Simulation summary

When the VP(10-10)/CaO(100) interface is calculated with r2SCAN+rVV10 with HSE06 band edges (remark: this method failed a lab check: a barrier's change between two metals on one substrate), the E_c − E_F at the interface is 4.02 eV and the E_F − E_v at the interface is 1.29 eV.

When Fm-3m Ag(111) on F-43m AlSb(111)B, fit 2 is calculated with r2SCAN+rVV10 with HSE06 band edges (remark: this method failed a lab check: a barrier's change between two metals on one substrate), the E_c − E_F at the interface is 1.17 eV and the E_F − E_v at the interface is 0.384 eV.